Within r2SCAN+rVV10, tetragonal Ba4P2O (112) [I4/mmm] (top layer a half layer of O, then P) is found to have an ESS − EV (filled surface states) of 0.12 eV and a direction-averaged surface stress (tensile positive) of 0.2 N/m.
The (110) surface of GdAlO3 [Imma] (ending in half a plane of GdO over O) was studied in r²SCAN, where its ESS − EV (filled surface states) equals 0.55 eV and its direction-averaged surface stress (tensile positive) equals 0.4 N/m.
cubic MgBa2SeO6 (210) [Fm-3m] (top layer a half layer of Ba2O2, then O) was studied in r²SCAN, where its ESS − EV (filled surface states) equals 0.73 eV and its direction-averaged surface stress (tensile positive) equals -0.5 N/m.
NaCl-type strontium selenide (210) (top layer a half layer of SrSe, then SrSe) was studied in r2SCAN+rVV10, where its ESS − EV (filled surface states) equals 0.25 eV and its direction-averaged surface stress (tensile positive) equals 0.5 N/m.
Within r²SCAN, the (011) facet of YAM (YAM) (top layer a half layer of O, then a half layer of O and Al) is found to have an ESS − EV (filled surface states) of 0.96 eV, an energy separation of unfilled surface states below the conduction-band bottom of 0.96 eV and a direction-averaged surface stress (tensile positive) of 1.6 N/m.
orthorhombic CaReO4Cl·2H2O (110) [Cmcm] (top layer Ca, then O) was studied in r²SCAN, where its ESS − EV (filled surface states) equals 0.27 eV and its direction-averaged surface stress (tensile positive) equals -0.2 N/m.
orthorhombic Ta2MgN4 (001) [Cmcm] (top layer a half layer of MgN, then N) was studied in r²SCAN, where its ESS − EV (filled surface states) equals 0.52 eV and its direction-averaged surface stress (tensile positive) equals -1.9 N/m.
tetragonal VTaO4 (100) [I4_1md] (top layer O, then TaVO2) was studied in r2SCAN+U, where its ESS − EV (filled surface states) equals 0.58 eV and its direction-averaged surface stress (tensile positive) equals 1.0 N/m.
monoclinic NiV2O10P2 (10-1) [P2_1/c] (top layer V, then 2 O) was studied in r2SCAN+U, where its ESS − EV (filled surface states) equals 0.16 eV, its energy separation of unfilled surface states below the conduction-band bottom equals 0.34 eV and its direction-averaged surface stress (tensile positive) equals -0.4 N/m.
triclinic ZrNa2Ge2O7 (001) [P-1] (top layer NaO, then GeO2) was studied in r²SCAN, where its ESS − EV (filled surface states) equals 1.17 eV and its direction-averaged surface stress (tensile positive) equals 0.0 N/m.
Within r2SCAN+U, orthorhombic Ni2FeO5B (001) [Pbam] (top layer a half layer of Ni3O4, then NiFe2O6B2) is found to have an ESS − EV (filled surface states) of 0.20 eV and a direction-averaged surface stress (tensile positive) of 0.4 N/m.
Within r²SCAN, monoclinic GaScO3 (110) [C2/c] (top layer O, then Sc) is found to have an ESS − EV (filled surface states) of 0.27 eV and a direction-averaged surface stress (tensile positive) of 0.8 N/m.